Calculated properties

## Y3MoO6 (R-3, no. 148)
r2SCAN+U results
density: 5.35 g/cm³
energy above competing phases: -6 meV/atom

## AgCd2AlTe4 (I-4, no. 82)
r2SCAN results
density: 5.49 g/cm³
energy above competing phases: 5 meV/atom
cohesive energy: 2.71 eV/atom

## La2Fe2Co15 (R-3m, no. 166)
r2SCAN results
density: 8.37 g/cm³
energy above competing phases: 54 meV/atom
cohesive energy: 4.65 eV/atom
states at Fermi level: 0.73 per eV per atom

## cristobalite-type boron orthophosphate
r2SCAN results
density: 2.79 g/cm³
energy above competing phases: -185 meV/atom
cohesive energy: 5.97 eV/atom
lab value: density = 2.76 g/cm³ (high-cristobalite type, flotation)

## OsTe2 (Pnnm)
r2SCAN results
density: 10.61 g/cm³
energy above competing phases: -146 meV/atom
cohesive energy: 4.37 eV/atom

## Li2Cu3Si (R-3m, no. 166)
r2SCAN results
density: 4.88 g/cm³
energy above competing phases: -7 meV/atom
cohesive energy: 3.45 eV/atom
states at Fermi level: 0.36 per eV per atom

## PaPb3 (Pm-3m, no. 221)
r2SCAN results
density: 12.59 g/cm³
energy above competing phases: -83 meV/atom
cohesive energy: 3.79 eV/atom
states at Fermi level: 0.91 per eV per atom

## CsInI2 (R-3m, no. 166)
r2SCAN+rVV10 results
density: 4.30 g/cm³
energy above competing phases: 73 meV/atom
cohesive energy: 2.67 eV/atom

## Cd2Si2AsP3 (C2, no. 5)
r2SCAN results
density: 4.26 g/cm³
energy above competing phases: 3 meV/atom
cohesive energy: 3.33 eV/atom

## Ba2CuS2Br2 (I4/mmm)
rev-vdW-DF2 results
density: 4.93 g/cm³
energy above competing phases: 4 meV/atom
states at Fermi level: 0.18 per eV per atom

## Ta7W5 (Cmmm, no. 65)
r2SCAN results
density: 17.77 g/cm³
energy above competing phases: 27 meV/atom
cohesive energy: 8.03 eV/atom
states at Fermi level: 0.80 per eV per atom

## L10 MnGa
r2SCAN results
density: 7.31 g/cm³
energy above competing phases: -52 meV/atom
cohesive energy: 3.27 eV/atom
states at Fermi level: 0.33 per eV per atom

## NiVO4 (C2/c)
r2SCAN results
density: 4.35 g/cm³
energy above competing phases: 61 meV/atom
cohesive energy: 5.30 eV/atom

## LaMg4Tl2 (P42/mnm)
r2SCAN results
density: 6.01 g/cm³
energy above competing phases: 7 meV/atom
cohesive energy: 2.38 eV/atom
states at Fermi level: 0.52 per eV per atom

## AgCuZnSiTe4 (I-4, no. 82)
r2SCAN results
density: 5.72 g/cm³
energy above competing phases: 0 meV/atom
cohesive energy: 2.98 eV/atom

## ScHf2Sn (Cmcm)
r2SCAN results
density: 9.91 g/cm³
energy above competing phases: 135 meV/atom
cohesive energy: 5.31 eV/atom
states at Fermi level: 0.66 per eV per atom

## Zr3C2Bi (P6_3/mmc, no. 194)
r2SCAN+rVV10 results
density: 8.39 g/cm³
energy above competing phases: -16 meV/atom
cohesive energy: 6.85 eV/atom
states at Fermi level: 0.31 per eV per atom

## Zr4GeSi3 (P2_1/m, no. 11)
r2SCAN results
density: 6.04 g/cm³
energy above competing phases: 5 meV/atom
cohesive energy: 6.03 eV/atom
states at Fermi level: 0.20 per eV per atom

## defect chalcopyrite zinc gallium telluride
r2SCAN results
density: 5.50 g/cm³
energy above competing phases: -16 meV/atom
cohesive energy: 2.78 eV/atom
lab value: density = 5.67 g/cm³ (defect chalcopyrite, structure type marked uncertain)

## Ta4FeGe (P4/nbm)
r2SCAN results
density: 14.49 g/cm³
energy above competing phases: -3 meV/atom
cohesive energy: 6.98 eV/atom
states at Fermi level: 0.63 per eV per atom

## Sc2CuSe (Pnma, no. 62)
r2SCAN results
density: 5.02 g/cm³
energy above competing phases: 54 meV/atom
cohesive energy: 4.62 eV/atom
states at Fermi level: 0.69 per eV per atom

## LaSnBi (Cmcm, no. 63)
r2SCAN+rVV10 results
density: 8.31 g/cm³
energy above competing phases: 5 meV/atom
cohesive energy: 4.28 eV/atom
states at Fermi level: 0.34 per eV per atom

## A-site-ordered perovskite YCu3Mn4O12 (Im-3, no. 204)
r2SCAN+U results
density: 6.00 g/cm³
energy above competing phases: 6 meV/atom
states at Fermi level: 0.14 per eV per atom

## ZrIr3Si2 (C2/m, no. 12)
r2SCAN+rVV10 results
density: 13.11 g/cm³
energy above competing phases: 73 meV/atom
cohesive energy: 7.30 eV/atom
states at Fermi level: 0.46 per eV per atom